Relaxed structures from a DFT study of a Ga vacancy near the interface of SiO2 on the polar faces of GaN

They can include metastable forms and reference structures, such as a clean host or a free molecule. Learned potentials proposed many of the starting structures, and made any amorphous part.

A periodic cell (Ga78H6N75O73Si33, charge -3), relaxed in r2SCAN:
265
Lattice="11.4786 0 0 -0.4415 11.4701 0 0.483 -0.349 25.1699" pbc="T T T"
N 2.256 8.819 0.392
N 8.417 7.173 0.466
N 5.364 7.962 0.649
N 4.539 11.072 0.578
N 9.329 4.149 0.655
N 6.202 4.839 0.705
N 3.17 5.694 0.674
N 0.068 6.446 0.668
N 1.834 0.43 0.796
N 0.953 3.433 0.814
N 10.66 9.528 0.783
N 7.665 10.31 0.797
N 10.26 1.158 0.872
N 7.142 1.884 0.86
N 4.049 2.684 0.929
Ga 7.964 5.398 1.247
Ga 1.827 7.024 1.242
Ga 10.205 7.7 1.234
Ga 4.02 9.3 1.2
Ga 3.657 0.845 1.339
Ga 11.068 4.705 1.343
Ga 4.943 6.155 1.35
Ga 7.147 8.504 1.306
Ga 0.976 10.057 1.295
Ga 6.706 0.074 1.372
Ga 8.918 2.399 1.414
Ga 2.703 3.958 1.422
Ga 0.51 1.667 1.482
Ga 5.82 3.143 1.498
Ga 9.399 10.851 1.463
N 7.99 5.441 3.219
N 1.827 6.994 3.209
N 10.184 7.723 3.201
N 7.119 8.482 3.239
N 4.016 9.263 3.177
N 0.952 10.024 3.243
N 6.678 0.073 3.31
N 3.6 0.843 3.296
N 8.88 2.39 3.347
N 2.691 3.926 3.342
N 11.076 4.673 3.287
N 4.911 6.198 3.274
N 0.511 1.629 3.387
N 5.793 3.139 3.398
N 9.344 10.796 3.37
Ga 3.141 5.718 3.946
Ga 0.048 6.47 3.901
Ga 8.44 7.206 3.92
Ga 5.336 7.992 3.905
Ga 2.271 8.76 3.919
Ga 10.666 9.489 3.929
Ga 4.464 11.027 3.938
Ga 1.834 0.329 3.968
Ga 10.212 1.119 4.008
Ga 7.121 1.857 3.999
Ga 4.011 2.629 3.999
Ga 0.924 3.421 4.002
Ga 9.305 4.184 3.962
Ga 6.242 4.943 3.969
Ga 7.562 10.263 3.955
N 0.043 6.455 5.849
N 5.324 7.978 5.846
N 1.798 0.324 5.902
N 10.192 1.096 5.925
N 7.097 1.866 5.913
N 3.993 2.629 5.93
N 0.907 3.39 5.919
N 9.293 4.167 5.893
N 6.216 4.937 5.891
N 3.136 5.694 5.873
N 8.43 7.204 5.855
N 2.255 8.754 5.86
N 10.654 9.491 5.856
N 7.539 10.26 5.881
N 4.441 11.028 5.87
Ga 6.649 0.076 6.537
Ga 1.815 6.965 6.525
Ga 10.188 7.726 6.546
Ga 7.093 8.466 6.541
Ga 9.321 10.759 6.539
Ga 3.559 0.828 6.565
Ga 0.474 1.6 6.597
Ga 8.865 2.372 6.573
Ga 5.776 3.155 6.571
Ga 2.662 3.925 6.574
Ga 11.061 4.669 6.552
Ga 7.968 5.436 6.585
Ga 4.895 6.201 6.583
Ga 4.021 9.247 6.561
Ga 0.918 10.011 6.564
N 6.619 0.099 8.443
N 1.826 6.953 8.442
N 7.08 8.444 8.447
N 9.318 10.729 8.447
N 3.53 0.831 8.502
N 0.446 1.575 8.53
N 8.851 2.349 8.483
N 5.749 3.156 8.497
N 2.619 3.923 8.495
N 11.051 4.644 8.472
N 7.938 5.408 8.504
N 4.886 6.174 8.512
N 10.186 7.729 8.473
N 4.012 9.251 8.495
N 0.903 10.013 8.506
Ga 3.961 2.658 9.084
Ga 0.055 6.436 9.067
Ga 2.228 8.722 9.136
Ga 7.512 10.243 9.103
Ga 4.45 11.045 9.121
Ga 1.766 0.317 9.205
Ga 10.125 1.025 9.187
Ga 7.083 1.871 9.157
Ga 0.866 3.358 9.213
Ga 9.275 4.141 9.159
Ga 3.127 5.688 9.224
Ga 8.392 7.201 9.208
Ga 5.364 7.949 9.242
Ga 10.623 9.503 9.201
Ga 6.188 4.918 9.262
N 7.46 10.353 10.899
N 3.905 2.668 10.977
N 0.122 6.419 10.954
N 10.088 0.93 11.083
N 7.048 1.929 11.074
N 9.279 4.08 11.055
N 3.108 5.635 11.146
N 8.518 7.064 11.066
N 5.184 7.903 11.11
N 2.197 8.74 11.056
N 4.412 11.067 11.134
N 1.784 0.318 11.193
N 0.809 3.296 11.165
N 10.655 9.463 11.232
N 6.162 4.896 11.257
Ga 10.205 7.611 11.463
Ga 3.996 9.224 11.456
Ga 6.712 0.071 11.639
Ga 3.563 0.919 11.568
Ga 8.861 2.31 11.743
Ga 11.013 4.677 11.665
Ga 0.302 1.47 11.82
Ga 5.662 3.073 11.75
Ga 2.585 3.884 11.822
Ga 7.993 5.408 11.783
Ga 1.802 6.929 11.809
Ga 9.067 10.515 11.805
Ga 4.866 6.237 11.919
Ga 0.974 9.989 11.892
O 4.955 2.261 13.301
O 10.982 5.424 13.335
H 1.698 7.024 13.331
O 7.035 0.356 13.39
H 2.529 3.792 13.352
O 11.43 0.784 13.511
O 9.411 2.461 13.491
O 8.463 9.926 13.488
O 8.326 5.297 13.572
O 1.712 9.914 13.583
O 4.897 6.359 13.78
Si 9.728 5.489 14.316
Si 7.54 10.945 14.344
Si 10.202 1.382 14.405
Si 5.048 2.582 14.873
O 3.355 8.191 14.861
Si 2.572 9.603 14.889
O 6.174 3.757 15.041
O 3.764 10.713 14.985
O 9.112 0.381 15.09
Si 4.086 6.77 15.096
O 9.71 6.934 15.148
O 3.578 3.064 15.404
O 2.926 5.662 15.381
O 9.97 4.467 15.545
O 6.427 10.467 15.498
O 10.885 2.003 15.741
O 5.516 1.328 15.789
Si 5.018 11.181 15.904
O 1.033 3.954 15.989
Si 2.619 4.218 16.007
O 7.522 5.912 16.107
O 1.672 9.632 16.244
Si 10.998 3.494 16.285
Si 6.928 4.393 16.306
Si 8.712 7.01 16.404
O 4.934 6.906 16.536
O 8.363 8.589 16.692
O 7.98 3.334 16.933
O 10.635 9.98 16.895
O 5.786 4.594 17.454
Si 0.647 9.639 17.462
Si 9.158 9.731 17.529
O 4.62 10.816 17.455
O 2.946 4.257 17.573
O 10.469 3.478 17.848
O 8.234 11.041 17.807
Si 5.422 6.116 17.88
O 9.286 6.528 17.864
O 0.646 8.195 18.245
Si 8.902 3.304 18.268
O 1.116 10.798 18.522
O 6.751 6.663 18.688
Si 5.061 -0.143 18.987
Si 2.977 5.002 18.969
O 4.234 6.035 18.989
Si 8.154 0.382 19.127
O 8.669 1.909 19.051
Si 8.257 6.127 19.059
O 9.539 9.258 19.05
O 4.139 1.195 19.181
O 8.39 4.515 19.242
O 1.638 5.874 19.247
O 6.567 0.323 19.32
Si 1.095 7.363 19.568
Si 1.364 -0.038 20.003
O 3.154 3.758 19.98
O 4.136 10.088 19.962
O 1.781 1.524 20.125
Si 3.289 2.163 20.186
O 2.304 8.194 20.235
O 11.311 -0.272 20.443
Si 9.625 10.167 20.392
O 8.691 6.817 20.451
O 8.323 11.114 20.451
O 11.338 7.139 20.621
Si 2.974 9.485 20.937
O 1.865 10.659 21.067
Si 9.905 7.434 21.309
O 9.751 9.033 21.526
O 4.053 2.15 21.604
O 5.327 -0.036 22.334
O 3.272 8.967 22.466
Si 4.833 1.416 22.783
O 9.717 6.763 22.811
O 1.141 7.598 23.43
O 5.733 8.905 23.378
O 4.888 4.409 23.476
O 11.033 4.547 23.498
O 2.297 4.999 23.508
O 6.04 2.178 23.561
O 9.744 2.196 23.563
O 8.332 4.377 23.573
O 6.973 6.529 23.605
O 1.075 1.156 23.679
O 4.263 6.852 23.744
O 8.315 8.61 23.748
Si 2.273 8.681 23.74
O 7.746 -0.286 23.765
O 1.581 10.163 23.824
Ga 5.564 10.634 23.79
O 9.871 10.634 23.8
O 3.646 1.008 23.883
Ga 6.578 3.955 23.943
Ga 0.734 5.861 23.89
Si 8.528 7.027 23.894
Si 9.756 3.732 24.007
Ga 10.814 0.869 24.084
Si 3.744 5.331 24.054
Si 5.718 7.502 24.053
Si 2.265 0.244 24.209
Si 8.407 10.135 24.206
H 11.091 9.3 24.937
H 7.588 1.499 25.005
H 1.447 3.029 24.961
H 4.599 2.36 25.085

A periodic cell (Ga78H6N75O73Si33, charge -3), relaxed in r2SCAN:
265
Lattice="11.4786 0 0 -0.4415 11.4701 0 0.483 -0.349 25.1699" pbc="T T T"
N 2.257 8.814 0.387
N 8.415 7.166 0.463
N 5.363 7.957 0.646
N 4.538 11.068 0.578
N 9.33 4.142 0.651
N 6.202 4.831 0.702
N 3.171 5.686 0.67
N 0.07 6.44 0.665
N 1.834 0.424 0.792
N 0.953 3.424 0.811
N 10.659 9.521 0.78
N 7.663 10.307 0.801
N 10.26 1.152 0.871
N 7.143 1.877 0.86
N 4.05 2.675 0.928
Ga 7.965 5.39 1.244
Ga 1.829 7.018 1.239
Ga 10.205 7.693 1.231
Ga 4.019 9.294 1.199
Ga 3.655 0.837 1.342
Ga 11.069 4.697 1.34
Ga 4.944 6.148 1.346
Ga 7.146 8.499 1.304
Ga 0.976 10.05 1.291
Ga 6.705 0.068 1.377
Ga 8.919 2.392 1.416
Ga 2.703 3.949 1.417
Ga 0.51 1.659 1.483
Ga 5.821 3.135 1.497
Ga 9.399 10.845 1.464
N 7.992 5.428 3.214
N 1.829 6.984 3.205
N 10.185 7.712 3.197
N 7.12 8.472 3.237
N 4.017 9.253 3.174
N 0.952 10.014 3.239
N 6.679 0.062 3.314
N 3.598 0.831 3.298
N 8.882 2.377 3.347
N 2.692 3.913 3.337
N 11.077 4.659 3.283
N 4.914 6.187 3.269
N 0.511 1.615 3.388
N 5.794 3.127 3.397
N 9.346 10.785 3.37
Ga 3.143 5.704 3.939
Ga 0.049 6.458 3.895
Ga 8.441 7.193 3.915
Ga 5.338 7.981 3.902
Ga 2.272 8.751 3.915
Ga 10.668 9.478 3.927
Ga 4.464 11.016 3.939
Ga 1.833 0.316 3.972
Ga 10.213 1.106 4.014
Ga 7.123 1.846 4.001
Ga 4.011 2.617 3.999
Ga 0.926 3.407 3.999
Ga 9.306 4.171 3.96
Ga 6.244 4.931 3.966
Ga 7.565 10.251 3.958
N 0.046 6.437 5.842
N 8.431 7.186 5.847
N 5.328 7.964 5.841
N 1.796 0.306 5.909
N 10.194 1.077 5.932
N 7.099 1.85 5.915
N 3.992 2.611 5.93
N 0.91 3.371 5.915
N 9.292 4.148 5.889
N 6.218 4.92 5.887
N 3.141 5.674 5.864
N 2.257 8.745 5.854
N 10.657 9.476 5.852
N 7.545 10.243 5.885
N 4.442 11.014 5.871
Ga 6.653 0.058 6.537
Ga 11.061 4.648 6.542
Ga 1.823 6.951 6.507
Ga 10.188 7.711 6.536
Ga 7.099 8.447 6.541
Ga 3.558 0.811 6.567
Ga 0.474 1.584 6.605
Ga 8.867 2.353 6.578
Ga 5.776 3.139 6.569
Ga 2.661 3.908 6.573
Ga 7.971 5.42 6.583
Ga 4.898 6.185 6.574
Ga 4.023 9.231 6.558
Ga 0.915 9.991 6.573
Ga 9.328 10.737 6.553
N 6.623 0.076 8.443
N 1.846 6.94 8.415
N 7.092 8.419 8.446
N 3.525 0.808 8.505
N 0.446 1.559 8.542
N 8.855 2.323 8.491
N 5.745 3.134 8.494
N 2.615 3.903 8.497
N 11.047 4.616 8.459
N 7.939 5.388 8.501
N 4.891 6.156 8.5
N 10.19 7.703 8.455
N 4.019 9.232 8.491
N 0.896 9.986 8.519
N 9.331 10.696 8.463
Ga 0.067 6.42 9.016
Ga 3.957 2.636 9.084
Ga 2.235 8.703 9.13
Ga 7.518 10.217 9.102
Ga 4.453 11.026 9.116
Ga 1.758 0.292 9.21
Ga 10.128 0.993 9.203
Ga 7.081 1.851 9.152
Ga 0.861 3.346 9.221
Ga 9.271 4.122 9.156
Ga 3.134 5.671 9.21
Ga 8.415 7.18 9.222
Ga 5.374 7.928 9.232
Ga 10.621 9.445 9.243
Ga 6.188 4.898 9.251
N 0.192 6.38 10.87
N 7.456 10.323 10.9
N 3.894 2.64 10.98
N 10.089 0.89 11.104
N 7.044 1.908 11.067
N 9.273 4.061 11.06
N 3.136 5.61 11.131
N 8.562 7.023 11.061
N 5.2 7.885 11.101
N 2.213 8.723 11.054
N 4.412 11.049 11.128
N 1.767 0.294 11.2
N 0.794 3.296 11.195
N 6.151 4.871 11.244
N 10.656 9.369 11.279
Ga 4.013 9.205 11.447
Ga 6.714 0.051 11.63
Ga 3.55 0.887 11.557
Ga 11 4.714 11.61
Ga 10.259 7.462 11.612
Ga 8.857 2.282 11.734
Ga 5.657 3.051 11.745
Ga 0.294 1.456 11.84
Ga 2.591 3.873 11.819
Ga 7.966 5.394 11.772
Ga 1.83 6.904 11.769
Ga 9.06 10.424 11.816
Ga 4.875 6.223 11.913
Ga 0.965 9.952 11.892
O 10.661 5.925 13.093
O 4.958 2.267 13.307
H 1.688 6.961 13.295
O 7.02 0.327 13.385
H 2.535 3.808 13.353
O 9.35 2.467 13.49
O 8.435 9.876 13.503
O 11.437 0.866 13.564
O 8.178 5.304 13.594
O 1.695 9.917 13.588
O 4.885 6.392 13.775
Si 9.575 5.674 14.267
Si 7.524 10.919 14.339
Si 10.156 1.412 14.414
Si 5.045 2.586 14.876
O 3.312 8.194 14.873
Si 2.55 9.617 14.898
O 6.134 3.792 15.046
O 3.75 10.72 15.002
O 9.102 0.359 15.072
Si 4.065 6.783 15.09
O 9.555 7.068 15.149
O 10.098 4.6 15.347
O 3.579 3.049 15.429
O 2.926 5.652 15.364
O 6.412 10.457 15.5
O 5.533 1.334 15.786
O 10.746 2.076 15.772
O 1.044 3.917 15.915
Si 5.014 11.187 15.907
Si 2.618 4.213 15.999
O 7.447 5.983 16.114
Si 10.979 3.586 16.212
Si 6.883 4.45 16.296
O 1.645 9.663 16.25
Si 8.601 7.108 16.433
O 4.895 6.924 16.542
O 8.268 8.677 16.746
O 8.004 3.438 16.874
O 10.602 9.996 16.886
O 5.76 4.619 17.468
Si 0.613 9.662 17.463
Si 9.126 9.802 17.541
O 4.631 10.837 17.465
O 2.882 4.284 17.576
O 10.451 3.664 17.774
O 8.229 11.129 17.803
Si 5.381 6.141 17.89
O 9.223 6.6 17.859
Si 8.904 3.402 18.224
O 0.616 8.212 18.236
O 1.069 10.818 18.533
O 6.701 6.703 18.702
Si 5.068 -0.105 18.99
O 8.69 1.997 18.997
Si 2.934 5.022 18.976
O 4.191 6.055 18.993
Si 8.156 0.476 19.116
Si 8.213 6.184 19.067
O 9.515 9.335 19.061
O 4.121 1.218 19.172
O 8.361 4.573 19.227
O 6.567 0.409 19.314
O 1.602 5.9 19.272
Si 1.073 7.4 19.568
Si 1.354 -0.016 20.017
O 3.134 3.778 19.983
O 4.153 10.12 19.965
O 1.77 1.547 20.128
Si 3.278 2.183 20.187
O 2.296 8.236 20.205
O 8.768 -0.252 20.446
Si 9.601 10.232 20.411
O 11.313 -0.244 20.494
O 8.66 6.868 20.452
O 11.312 7.21 20.623
Si 2.982 9.509 20.928
O 1.88 10.69 21.065
Si 9.876 7.485 21.312
O 9.689 9.08 21.533
O 4.056 2.16 21.597
O 5.323 -0.033 22.334
O 3.27 8.966 22.449
Si 4.83 1.42 22.779
O 9.706 6.785 22.801
O 1.146 7.594 23.422
O 5.722 8.905 23.378
O 4.889 4.411 23.468
O 11.024 4.557 23.49
O 2.297 4.992 23.504
O 6.038 2.178 23.558
O 9.748 2.196 23.556
O 8.332 4.378 23.569
O 6.966 6.527 23.601
O 1.071 1.149 23.675
O 4.256 6.851 23.741
Si 2.278 8.677 23.731
O 7.744 -0.288 23.763
O 8.298 8.608 23.76
O 1.587 10.16 23.816
Ga 5.561 10.636 23.791
O 9.867 10.63 23.805
O 3.64 1.014 23.877
Ga 6.577 3.953 23.942
Ga 0.736 5.858 23.887
Si 8.52 7.026 23.894
Si 9.756 3.732 24.003
Si 3.743 5.327 24.05
Ga 10.812 0.866 24.084
Si 5.713 7.501 24.051
Si 2.264 0.241 24.205
Si 8.402 10.134 24.211
H 11.088 9.295 24.935
H 7.59 1.491 25.005
H 1.447 3.018 24.959
H 4.6 2.348 25.084

A periodic cell (Ga78H6N75O73Si33, charge +1), relaxed in r2SCAN:
265
Lattice="11.4786 0 0 -0.4415 11.4701 0 0.483 -0.349 25.1699" pbc="T T T"
N 2.247 8.82 0.409
N 8.404 7.171 0.487
N 4.526 11.079 0.604
N 9.314 4.149 0.689
N 6.188 4.84 0.732
N 3.156 5.696 0.696
N 0.056 6.45 0.687
N 5.354 7.963 0.674
N 1.826 0.436 0.81
N 0.938 3.433 0.835
N 10.646 9.532 0.805
N 7.65 10.307 0.829
N 10.244 1.157 0.902
N 7.126 1.884 0.895
N 4.037 2.685 0.956
Ga 7.949 5.4 1.246
Ga 1.815 7.03 1.233
Ga 10.19 7.701 1.226
Ga 4.008 9.304 1.193
Ga 3.643 0.847 1.341
Ga 11.055 4.708 1.34
Ga 7.136 8.502 1.307
Ga 0.966 10.062 1.281
Ga 6.694 0.072 1.379
Ga 8.905 2.398 1.423
Ga 2.688 3.959 1.419
Ga 4.929 6.157 1.351
Ga 0.497 1.666 1.483
Ga 5.807 3.146 1.51
Ga 9.383 10.852 1.472
N 7.972 5.444 3.246
N 1.81 6.998 3.227
N 10.166 7.728 3.219
N 4.002 9.272 3.203
N 6.666 0.075 3.349
N 3.582 0.848 3.327
N 11.059 4.675 3.306
N 4.895 6.203 3.297
N 7.103 8.488 3.271
N 0.933 10.032 3.257
N 0.493 1.629 3.411
N 8.861 2.389 3.379
N 5.776 3.142 3.432
N 2.674 3.926 3.359
N 9.323 10.797 3.404
Ga 3.121 5.719 3.925
Ga 0.03 6.473 3.882
Ga 8.426 7.207 3.91
Ga 5.318 7.998 3.886
Ga 2.251 8.767 3.897
Ga 10.652 9.491 3.913
Ga 4.447 11.036 3.931
Ga 1.816 0.331 3.962
Ga 10.194 1.122 4.005
Ga 7.104 1.861 4.002
Ga 3.99 2.634 3.995
Ga 0.906 3.424 3.989
Ga 9.288 4.186 3.951
Ga 6.225 4.948 3.962
Ga 7.547 10.265 3.959
N 1.778 0.327 5.934
N 0.887 3.395 5.931
N 9.268 4.166 5.909
N 6.193 4.946 5.918
N 3.116 5.694 5.88
N 0.018 6.46 5.86
N 8.411 7.207 5.878
N 5.302 7.989 5.871
N 2.234 8.765 5.869
N 10.634 9.495 5.871
N 7.523 10.261 5.947
N 4.428 11.047 5.908
N 10.169 1.095 5.958
N 7.072 1.872 5.953
N 3.97 2.635 5.961
Ga 6.628 0.093 6.525
Ga 11.037 4.672 6.523
Ga 4.863 6.207 6.539
Ga 1.794 6.969 6.481
Ga 10.172 7.733 6.53
Ga 7.072 8.447 6.506
Ga 3.99 9.265 6.516
Ga 0.892 10.009 6.547
Ga 9.328 10.758 6.523
Ga 3.535 0.84 6.557
Ga 0.454 1.612 6.575
Ga 8.844 2.379 6.566
Ga 5.748 3.166 6.559
Ga 2.635 3.931 6.554
Ga 7.954 5.436 6.565
N 1.818 6.96 8.411
N 6.633 0.091 8.525
N 3.513 0.837 8.545
N 0.411 1.585 8.546
N 8.82 2.346 8.508
N 5.721 3.174 8.525
N 2.589 3.932 8.514
N 11.017 4.642 8.466
N 7.921 5.421 8.512
N 4.851 6.209 8.527
N 10.162 7.74 8.479
N 7.051 8.437 8.502
N 3.976 9.293 8.5
N 0.857 10.002 8.522
N 9.304 10.708 8.513
Ga 7.515 10.241 8.857
Ga 0.041 6.444 8.999
Ga 3.929 2.676 9.074
Ga 9.253 4.143 9.142
Ga 5.281 7.981 9.123
Ga 2.182 8.718 9.096
Ga 4.436 11.073 9.137
Ga 1.716 0.303 9.15
Ga 10.102 1.034 9.163
Ga 7.058 1.901 9.164
Ga 0.83 3.378 9.184
Ga 6.172 4.956 9.206
Ga 3.083 5.697 9.185
Ga 8.429 7.174 9.213
Ga 10.616 9.46 9.281
N 0.161 6.415 10.857
N 3.865 2.663 11.008
N 2.286 8.7 11.022
N 7.344 9.867 10.973
N 10.007 0.888 11.073
N 6.989 2.002 11.093
N 9.239 4.085 11.06
N 3.12 5.662 11.139
N 8.521 7.097 11.085
N 1.685 0.289 11.163
N 0.76 3.322 11.201
N 6.127 5.008 11.239
N 4.381 11.05 11.2
Ga 4.134 9.054 11.286
N 10.74 9.391 11.348
Ga 3.424 0.882 11.452
Ga 10.965 4.754 11.601
Ga 0.257 1.501 11.741
Ga 5.606 3.212 11.675
Ga 10.25 7.493 11.68
N 7.107 9.067 11.703
Ga 8.817 2.312 11.752
Ga 2.544 3.89 11.826
Ga 7.98 5.436 11.797
Ga 1.774 6.935 11.781
Ga 1.093 9.922 11.899
Ga 4.772 6.138 12.006
Ga 6.156 0.617 12.112
Ga 9.684 10.723 12.286
O 10.63 5.986 13.057
O 7.443 0.198 13.192
O 5.215 2.077 13.244
H 1.662 7.005 13.305
O 11.19 0.519 13.382
H 2.584 3.813 13.351
O 9.418 2.436 13.472
O 8.204 5.279 13.593
O 8.66 9.825 13.552
O 1.758 9.955 13.589
O 5.008 6.643 13.716
Si 9.601 5.66 14.281
Si 10.15 1.357 14.414
Si 7.659 10.819 14.389
Si 5.17 2.499 14.859
O 3.271 8.158 14.925
Si 2.568 9.614 14.933
O 6.211 3.742 14.975
O 3.812 10.677 15.008
Si 4.146 6.821 15.104
O 9.119 0.353 15.154
O 10.202 4.519 15.232
O 3.154 5.542 15.175
O 9.614 7.035 15.161
O 3.675 2.954 15.303
O 6.433 10.367 15.371
O 11.03 2.027 15.56
O 5.684 1.244 15.723
O 1.171 3.936 15.809
Si 2.757 4.168 15.917
Si 5.074 11.107 15.935
Si 11.12 3.541 16.112
O 7.533 5.923 16.075
O 1.637 9.702 16.242
Si 6.96 4.399 16.26
O 4.987 6.909 16.519
Si 8.656 7.07 16.454
O 8.291 8.632 16.735
O 8.078 3.367 16.798
O 10.603 9.961 16.885
O 5.811 4.57 17.392
O 3.011 4.301 17.475
Si 0.618 9.651 17.482
O 4.733 10.793 17.48
O 10.539 3.531 17.639
Si 9.144 9.743 17.576
O 8.202 11.043 17.801
Si 5.459 6.087 17.877
O 9.309 6.561 17.85
Si 8.993 3.316 18.152
O 0.65 8.195 18.227
O 1.07 10.814 18.528
O 6.795 6.616 18.666
O 8.775 1.92 18.926
Si 2.989 4.995 18.917
Si 5.113 -0.139 19.028
O 4.261 6.013 18.956
Si 8.188 0.424 19.124
O 8.479 4.496 19.148
Si 8.308 6.108 19.061
O 9.547 9.282 19.08
O 4.139 1.164 19.163
O 1.655 5.876 19.181
O 6.6 0.411 19.334
Si 1.117 7.364 19.554
O 3.152 3.729 19.886
Si 1.373 -0.043 20.029
O 4.199 10.075 19.972
O 1.791 1.517 20.136
Si 3.299 2.147 20.173
O 2.346 8.189 20.189
Si 9.634 10.184 20.435
O 8.356 11.168 20.448
O 8.734 6.777 20.452
O 10.895 11.184 20.512
O 11.366 7.158 20.621
Si 3.011 9.468 20.927
O 1.911 10.649 21.048
Si 9.929 7.43 21.324
O 9.723 9.023 21.544
O 4.076 2.176 21.582
O 5.303 -0.021 22.347
O 3.273 8.939 22.456
Si 4.824 1.441 22.788
O 9.723 6.761 22.825
O 5.717 8.917 23.414
O 4.876 4.409 23.5
O 11.03 4.534 23.536
O 2.283 5 23.531
O 1.125 7.607 23.451
O 6.035 2.184 23.582
O 9.703 2.192 23.609
O 8.328 4.408 23.615
O 6.957 6.529 23.62
O 1.052 1.159 23.707
Si 2.272 8.681 23.73
O 7.737 -0.281 23.802
O 4.249 6.857 23.772
O 8.302 8.6 23.78
O 1.605 10.172 23.831
O 9.862 10.624 23.835
Ga 5.554 10.651 23.792
O 3.627 1.05 23.888
Ga 6.569 3.961 23.948
Ga 0.72 5.865 23.891
Si 8.519 7.014 23.898
Si 9.744 3.732 24.031
Ga 10.792 0.867 24.092
Si 3.732 5.334 24.065
Si 5.707 7.505 24.066
Si 2.26 0.258 24.21
Si 8.393 10.128 24.226
H 7.573 1.502 25.038
H 1.43 3.029 24.98
H 11.067 9.309 24.959
H 4.592 2.358 25.11
